Q: What does HSE06 on r²SCAN geometries give for an In atom (neighbours O at 2.07, 2.11, 2.22 and 2.36 Å; nearest metal Zn at 2.91 Å; 1.77 Å from the defect) with the most spin in its sphere at an O vacancy (charge +1; the missing O was bonded to 1 In and 3 Zn; nearest metals In at 1.8 Å, Zn at 2.2 Å, Zn at 2.4 Å, Zn at 2.5 Å and Ga at 3.5 Å) in amorphous InGaZnO₄ cooled from the melt at 270 K/ps (remark: not checked against measurements; a learned potential made the glass; it may ionize in a larger cell; this method's Ga and In couplings were 30 to 70% too small in two measured radicals; the isotropic part lacks core polarization; this form is never the stable one in HSE06)?
A: The Fermi contact term for ¹¹⁵In is 3631 MHz, the principal ¹¹⁵In hyperfine coupling constant of least magnitude is 3547 MHz, the principal hyperfine parameter Aii of ¹¹⁵In (second largest in magnitude) is 3554 MHz and the A_max(¹¹⁵In) (hyperfine principal value of largest magnitude) is 3793 MHz.